Computed values

wurtzite AlN (space group P63mc), Li on Al's site, charge 0, spin 1, about Cs symmetry, nucleus: Al with 4 N at 1.87 to 1.91 Å, 1.89 Å from the atom with the most spin, mean of 2 alike by PBEsol on HSE06 geometries (remark: the isotropic part lacks core polarization) → isotropic ²⁷Al hyperfine coupling a -9.59 MHz, axial ²⁷Al hyperfine coupling b (A∥ = a + 2b) 0.41 MHz
alpha-Al2O3 (space group R-3c), Ga on Al's site next to Zn on Al's site, charge 0, spin 1/2, about C1 symmetry, nucleus: Al with 6 O at 1.83 to 1.98 Å, 1.88 Å from the atom with the most spin by DD-PBE0 on HSE06 geometries (remark: HSE06, which gave the structure, may spread the hole too far; the isotropic part lacks core polarization) → isotropic ²⁷Al hyperfine coupling a -23.5 MHz, axial ²⁷Al hyperfine coupling b (A∥ = a + 2b) 1.24 MHz